First-principles data

| Crystal | Space group | Case | Theory | Remark | Result |
|---|---|---|---|---|---|
| alpha-quartz SiO2 | P3221 | N on O's site, in its lowest form at each charge | hybrid DFT (HSE06) | the supercell may bias an open shell's anisotropy; not checked against measurements | transition level above the valence band top at a hydrostatic volume change of -1.5% (0/-1) 3.733 eV; transition level above the valence band top at a hydrostatic volume change of +1.5% (0/-1) 3.717 eV; transition level above the valence band top at -2% biaxial strain in the (001) plane (0/-1) 3.750 eV; transition level above the valence band top at +2% biaxial strain in the (001) plane (0/-1) 3.683 eV; transition level above the valence band top at -1% strain under uniaxial stress along [100] in the most favourable orientation (0/-1) 3.737 eV; transition level above the valence band top at +1% strain under uniaxial stress along [100] in the most favourable orientation (0/-1) 3.709 eV |
| the gas-phase reaction AlH2Cp → AlH2 + Cp | - | - | r²SCAN-D4//PBE0-D3(BJ) | not checked against measurements | reaction enthalpy at 298 K 323.0 kJ/mol |
| Si dangling bond back-bonded to three Si atoms near the HfO₂/Si(001) interface | - | 0.6 Å into the Si from interface 1, the upper (001) face of Si against HfO2, total charge 0, reaction: among the atoms of Si• + HF, a step that breaks Si-Si, Hf-F and O-H and forms Si-F, Si-H and O-Hf | r²SCAN+rVV10 | one path at one site in one model; a more direct path may be much lower; an end point may not be fully relaxed; more than one step, with one saddle converged; not checked against measurements | energy of the transition state relative to the neutral dangling bond alone and HF in the gas 0.27 eV |
| cubic Cu | Fm3̄m | substrate-free layer, 0.62 nm thick, parallel to the (111) plane, d = 3 ML, current parallel to [101̄], T = 300 K | PBEsol on rescaled r²SCAN geometries | not checked against measurements | ballistic conductance per width (Fermi level shifted by -0.2 eV) 9.82 G₀/nm; ballistic conductance per width (Fermi level shifted by -0.1 eV) 10.2 G₀/nm; ballistic conductance per width (Fermi level shifted by +0.1 eV) 10.6 G₀/nm; ballistic conductance per width (Fermi level shifted by +0.2 eV) 10.6 G₀/nm |
| removal of the CH₃C(O)CHC(CH₂)O ligand from adsorbed Pt(CH₃C(O)CHC(CH₂)O) on Pt(111) to form Pt* + CH₃C(O)CHC(CH₂)O* | - | - | rev-vdW-DF2 | - | Pt-O distance in the transition state (breaking bond) 3.02 Å; magnitude of the transition state's imaginary frequency (rigid slab) 43 cm-1; net Bader charge on the adsorbate in the transition state -0.29 e; zero-point correction to the forward barrier -0.05 eV |
| bare Ru(0001) | - | reaction [C2H5S]* + HfCl4 → Cl* + [C2H5S]HfCl3 at a full inhibitor layer of ethanethiol (bound by EtSH → C2H5S* + ½ H2; 6.3 per nm²), less one molecule per cell,, 1.57 nm² cell, gas at 10 Pa | transition-state theory on optB88-vdW//r²SCAN+rVV10 | not checked against measurements; no saddle was found; the products lie above the transition state; with estimated vibrations | log10 of the reaction probability per collision (250 °C) -9.7 |
| amorphous InGaZnO4 with 6.9 OH per nm² | - | Mo(CO)6 adsorbed, 1.16 nm² cell, gas at 10 Pa | transition-state theory on HSE06-D3(BJ)//r²SCAN+rVV10 | not checked against measurements; one patch of a glass that a learned potential made; the slab has a lower form | log10 of the equilibrium fractional coverage by the intact molecule, ignoring reactions (250 °C) -5.8 |
| GaN | - | strontium substitutional on gallium, Δμ_i = 0 for all elements, relative to the elemental phases | hybrid DFT (HSE06) | not checked against measurements | formation energy with Fermi level in mid gap 2.90 eV; most stable charge with Fermi level in mid gap -1 e; formation energy with Fermi level at valence band top (charge +1) 3.56 eV; formation energy with Fermi level at valence band top (charge 0) 3.83 eV; formation energy with Fermi level at valence band top (charge -1) 4.51 eV |
| a-Al₂O₃ (7.2 OH/nm²) | - | tricarbonyl(trimethylenemethane)ruthenium adsorbed, at a gas pressure of 10 Pa, in a 1.11 nm² simulation cell | transition-state theory on r²SCAN+rVV10 | not checked against measurements; one patch of a glass that a learned potential made; the slab has a lower form | log10 of the equilibrium fractional coverage by the intact molecule, ignoring reactions (250 °C) -6.8 |
| the reaction SiH3CH3* → CH3* + SiH3* on Si-terminated tetragonal MoSi2(112) | - | - | RPBE//rev-vdW-DF2 | not checked against measurements | reaction energy (each species adsorbed separately) -1.08 eV |
| BCl3 adsorbed on 4H-SiC(0001), with one OH on each top Si atom | - | coverage 1.02 per nm², intact | r²SCAN+rVV10 | an idealized termination | deformation energy of the surface 0.01 eV; deformation energy of the adsorbate 0.00 eV; interaction energy of the deformed adsorbate and surface -0.38 eV; nonlocal dispersion term of the adsorption energy -0.25 eV; zero-point energy change on adsorption 0.01 eV; highest harmonic wavenumber of the adsorbate 945 cm-1 |
| bare a-HfO₂ | - | etch step *Hf + *OH + HF(g) → *Hf-F + H2O(g) (HF turning OH into H2O; once the site has reacted with 1 HF), periodic surface cell, 1.19 nm² in area | RPBE//r²SCAN+rVV10 | not checked against measurements; one patch of a glass that a learned potential made | activation barrier (from the adsorbed state) 0.17 eV; transition-state energy (relative to the separated reactants) 0.03 eV; reverse barrier (from the adsorbed products) 0.30 eV; overall barrier (largest rise from any state to a later one, desorption included) 0.17 eV |